Computed values

formula & space group & system & functional & result & experiment \\
\hline
cobalt aluminide & P213 & Si dopant on an Al site, Si doping level: 12.5% & DFT-PBEsol & DOS within ~0.4 eV of EF 0.875 states/eV per atom & - \\
RuNbO4 (ruthenium niobium oxide) & Cmmm & neutral Ru vacancy, 24-atom supercell, referenced to the pure elements & DFT-r2SCAN & E_form 1.58 eV & - \\
Ga3AlN4 & P3m1 & (11-20) surface, 4.8 Å film & DFT-PBE & electron affinity χ 4.17 eV & - \\
α-cristobalite-like carbon dioxide & - & - & HSE06@PBE & theoretical min. direct gap 9.185 eV & - \\
B1 zirconium mononitride (001) & - & 20.5-Å-thick slab & DFT-r2SCAN & vacuum work function 2.05 eV & ZrN (Fm-3m): work function 3.9 eV \\
Ti3CrN4 (titanium chromium nitride) & Pm-3m & W dopant on a Cr site, site fraction 1/4 & DFT-PBEsol & unit-cell edge length a 4.191 Å; mean distance between the dopant and its 6 nearest neighbours 2.143 Å; relative variation of the volume per atom 1.056 % & - \\
InGa2N3 (indium gallium nitride) & Cmc21 & (100) surface plane, 15.0-Å-thick slab & DFT-PBE & electron affinity χ 4.98 eV & - \\
Ta2NbC3 (tantalum niobium carbide) & P-3m1 & (10-10) surface plane, 11.0-Å-thick slab & DFT-PBE & vacuum work function 4.21 eV & - \\